| compound | system | method | remark | result |
|---|---|---|---|---|
| clean (100) surface of germanium with p(2×2) ordering of buckled dimers | surface Ge atom (bonded to 3 Ge, and to F of the adsorbate; 0.5 Å below the adsorbate-free surface's top heavy atom) beside reacted NF3 (split into F2N (on Ge) and F (on Ge)), coverage 0.78 per nm² | PBEsol ΔSCF on r2SCAN+rVV10 geometries | a 3p hole stands in for the 3d one; other products may be lower | binding energy Eb of the germanium 3d5/2 level with respect to the vacuum level of the surface without adsorbates (calibrated to one measured line) 34.51 eV; Ge 3d5/2 CLS relative to the substrate component 0.69 eV |
| hydrogen-passivated Si0.5Ge0.5(100)-2×1 surface (one H on each dimer atom) | surface Ge atom (bonded to 3 Ge, and to Ru of the adsorbate; 1.2 Å below the adsorbate-free surface's top heavy atom) beside reacted RuO4 (split into O3Ru (on Ge and Si) and O (on Si)), coverage 0.82 per nm² | r2SCAN ΔSCF on r2SCAN+rVV10 geometries | its lab check passed, but had no case like this; one random arrangement of the alloy; a 3p hole stands in for the 3d one; other products may be lower | binding energy Eb of the germanium 3d5/2 level with respect to the vacuum level of the surface without adsorbates (calibrated to one measured line) 33.93 eV; Ge 3d5/2 CLS relative to the substrate component 0.29 eV; ΔBE_initial(Ge 3d5/2) vs. substrate peak 0.37 eV; final-state term of ΔEB(Ge 3d5/2) relative to the substrate peak -0.08 eV |